tetragonal intermetallic NiCu2Zn3 (P4/mmm); LDA (remark: doubtful: it includes the strain energy of another functional's geometry); enthalpy of formation -0.16 eV per atom
Pt7Cu (Fm-3m), Hf substituting for Pt (next to 12 Pt), 1 in 28; r²SCAN; density of states N(E) averaged over approximately EF ± 0.4 eV 1.002 states/eV per atom
trigonal Pb6S2Se3Te (P3m1), Br_{Se} (site 1 of 3), 1 of 12 replaced; HSE; calculated widest band gap in the vicinity of the Fermi level 0.754 eV; calculated energy gap between occupied and unoccupied states 0.000 eV
triclinic intermetallic RuCo4Ag3 (P1); BEEF-vdW; magnetization M 0.89 μB per atom
monoclinic intermetallic Ta4Mo3(100) slab (C2/m), 10.1-Å-thick slab; GGA-PBEsol; calculated band-gap energy 0.00 eV
SrZrPdTe3 (P21/m), (010) surface, 4.1 Å film; GGA-PBEsol; calculated band-gap energy 0.64 eV
trigonal intermetallic Ba2Zn6In (P-3m1); r²SCAN; enthalpy of formation -0.20 eV per atom
monoclinic LaNa2SbTe4 (P2/m), La_{Sb}⁰, 32-atom simulation cell, with respect to the elemental phases; MACE-MPA-0 (machine-learned potential); formation enthalpy -3.90 eV
trigonal Ge3Zr2TiO9 (P3), Ga_{Ge} (site 2 of 3), 1 of 9 replaced; HSE; lattice parameter a 5.685 Å; unit cell dimension c 7.276 Å; average bond length at the dopant site (3 nearest neighbors) 1.977 Å; ΔV/V (per-atom volumes) 0.123 %
ZrTiNi2Ge4 (P4mm), As substituting for Ge (site 1 of 3), 1 in 16; PET-OMAD-S (machine-learned potential); substitution energy E_sub -0.26 eV
Sr2Ir3AgGa4 (C222), Hg substituting for Ga (site 3 of 3), 1 in 12; PET-OMat-S (machine-learned potential); substitution energy E_sub 1.12 eV
CaMg5P4 (P-3m1), (11-20) surface, 4.2 Å film; r²SCAN; surface energy γ 0.89 J/m2
tetragonal AcSbOSe2 (P4/nmm), two-dimensional crystal, 1 ML; HISS; calculated min. direct gap 0.484 eV
orthorhombic yttrium nickel boride (YNi5B2) (Immm), Vac_{Y}⁰, supercell of 32 atoms; GGA-PBEsol; density of states N(E) averaged over approximately EF ± 0.4 eV 0.536 states/eV per atom
ScVO3 (R-3), (0001) surface, 9.3 Å film; CHGNet 0.3.0 (machine-learned potential); surface energy γ 0.80 J/m2
MgNiIn (Pnma), (010) surface, 8.6 Å film; r²SCAN; E_vac − EF 4.06 eV
RuSn4 (Ccce), (110) surface, 10.9 Å film; r²SCAN (remark: doubtful: the reference from which the result counts may be unsound); surface energy γ 0.80 J/m2
orthorhombic BiLaMgBaO5 (Imm2); HSE; mean bond length at the Bi site for 7-fold coordination 2.461 Å
tetragonal intermetallic Sc4Ru3In (P4/mmm), Mg_{Sc}, 1 of 16 replaced; r²SCAN; lattice parameter a 4.572 Å; unit cell dimension c 6.717 Å; average bond length at the dopant site (13 nearest neighbors) 2.965 Å; ΔV/V (per-atom volumes) -0.572 %
monoclinic francium sodium bromide (Fr2Na3Br5) (C2/m), (100) surface, 13.2-Å-thick slab; HSE; conduction band minimum below the vacuum level 1.56 eV
Co5NiGa6 (Cmmm), (010) surface, 6.0 Å film; r²SCAN (remark: doubtful: it includes the strain energy of another functional's geometry); surface energy γ 1.59 J/m2
Li4CuNCl2 (Immm), (100) surface, 5.4 Å film; r²SCAN; E_vac − EF 3.45 eV
ScFe4Ga (F-43m), Nb substituting for Sc, 1 in 4; HSE; density of states N(E) averaged over approximately EF ± 0.4 eV 0.456 states/eV per atom; spin polarisation of the electronic states near the Fermi level -27.72 %; largest on-site spin moment 2.962 μ_B
rhombohedral sodium calcium tin bromide (Na2CaSnBr6) (R3); HSE; calculated widest band gap in the vicinity of the Fermi level 4.246 eV; calculated energy gap between occupied and unoccupied states 4.246 eV